Computed values

- TaNb3O8 in Cmmm, (010) surface, 7.0 Å film: PBE N(E) within ~0.2 eV of E_F 0.572 states/eV per atom
- hexagonal AlZr₃ in No. 194: PBEsol N(E) within ~0.2 eV of E_F 0.810 states/eV per atom
- B2 RuHf: LDA N(E) within ~0.2 eV of E_F 0.243 states/eV per atom, average v_F 7.122 10⁵ m/s
- tetragonal HfTiCN (110) in No. 123, 6.8 Å slab: LDA N(E) within ~0.2 eV of E_F 0.293 states/eV per atom
- orthorhombic MoNb (100) in No. 65, 8.0 Å slab: PBEsol N(E) within ~0.2 eV of E_F 1.086 states/eV per atom
- trigonal Pd₂Ir₂GeSi (11-20) in No. 156, 4.1 Å slab: PBE N(E) within ~0.2 eV of E_F 0.809 states/eV per atom
- FePd in R-3m, (11-20) surface, 8.1 Å film: r²SCAN N(E) within ~0.2 eV of E_F 0.715 states/eV per atom, near-E_F spin polarization -68.06 %, largest single-site spin moment (m_max) 3.240 μB
- trigonal hafnium(IV) telluride (HfTe₂) in No. 164, isolated sheet, 1-layer slab: optB88-vdW N(E) within ~0.2 eV of E_F 0.284 states/eV per atom
- monoclinic SnAlY₂Ge₂ (100) in No. 12, 10.4 Å slab: AM05 N(E) within ~0.2 eV of E_F 0.471 states/eV per atom
- hexagonal ordered Hf₀.₂₅Zr₀.₇₅ (0001) in No. 194, 7.6 Å slab: revPBE N(E) within ~0.2 eV of E_F 1.617 states/eV per atom
- tetragonal copper monoxide (CuO) in No. 131, (101) face, 12.8 Å slab: PBE N(E) within ~0.2 eV of E_F 0.613 states/eV per atom
- VS2 in P-3m1, sheet, 3 layers: LDA (VWN) N(E) within ~0.2 eV of E_F 0.674 states/eV per atom
- NbMnGe4, (100) film, about 8 Å thick ({001} on the underlying tetragonal axes), with Sn for the outermost Ge: PBE N(E) within ~0.2 eV of E_F 0.668 states/eV per atom, near-E_F spin polarization -10.03 %, largest single-site spin moment (m_max) 2.398 μB
- D022 niobium trialuminide (100) in No. 139, 5.8 Å slab: PBEsol N(E) within ~0.2 eV of E_F 0.680 states/eV per atom
- hexagonal VRu₃Zr₃Si₂ (10-10) in No. 189, 17.2 Å slab: r²SCAN N(E) within ~0.2 eV of E_F 0.699 states/eV per atom
- LaYC2I2 in Cm, sheet, 2 layers: PBE+D3(BJ) N(E) within ~0.2 eV of E_F 0.296 states/eV per atom
- nickel monoaluminide (NiAl), thin film exposing the (110) face, around 8 angstroms thick, outermost aluminum swapped out for silicon: LDA N(E) within ~0.2 eV of E_F 0.450 states/eV per atom
- orthorhombic NiPdSi₂ (010) in No. 31, 16.1 Å slab: vdW-DF N(E) within ~0.2 eV of E_F 0.417 states/eV per atom
- trigonal MnCdTe₂ in No. 164: revPBE N(E) within ~0.2 eV of E_F 0.308 states/eV per atom, average v_F 3.740 10⁵ m/s, near-E_F spin polarization -0.21 %, largest single-site spin moment (m_max) 4.409 μB
- Rh, (0001) film, about 11 Å thick: PBE N(E) within ~0.2 eV of E_F 1.677 states/eV per atom
- B2 ruthenium monosilicide (110), 8.2 Å slab: optB88-vdW (remark: doubtful) N(E) within ~0.2 eV of E_F 0.456 states/eV per atom
- Ni3Sn4 in C2/m: PBEsol N(E) within ~0.2 eV of E_F 0.403 states/eV per atom
- tetragonal NiCoSi₄ in No. 123: LDA N(E) within ~0.2 eV of E_F 0.205 states/eV per atom
- tetragonal MoTiN (110) in No. 109, 4.4 Å slab: PBEsol N(E) within ~0.2 eV of E_F 1.017 states/eV per atom
- hexagonal TiWSi₂ (010) in No. 187, 4.5 Å slab: LDA N(E) within ~0.2 eV of E_F 0.975 states/eV per atom
- monoclinic MoTaSe₄ in No. 8, isolated sheet, 1-layer slab: optB88-vdW N(E) within ~0.2 eV of E_F 0.586 states/eV per atom
- tetragonal CuAgTi₄ in No. 123: optB88-vdW N(E) within ~0.2 eV of E_F 0.662 states/eV per atom
- rhombohedral ZnSiPAs (11-20) in No. 160, 9.7 Å slab: MS2 N(E) within ~0.2 eV of E_F 0.215 states/eV per atom
- Ta2AsP in P-6m2, (11-20) surface, 5.0 Å film: AM05 N(E) within ~0.2 eV of E_F 0.547 states/eV per atom
- rhombohedral molybdenum diboride: LDA N(E) within ~0.2 eV of E_F 0.304 states/eV per atom
- orthorhombic zirconium cobalt trihydride (ZrCoH₃) in No. 63, (100) face, 7.1 Å slab: PBE N(E) within ~0.2 eV of E_F 0.430 states/eV per atom, near-E_F spin polarization 25.75 %, largest single-site spin moment (m_max) 0.753 μB
- trigonal W₂Ta₂CN₃ (11-20) in No. 156, 7.3 Å slab: PBEsol N(E) within ~0.2 eV of E_F 0.440 states/eV per atom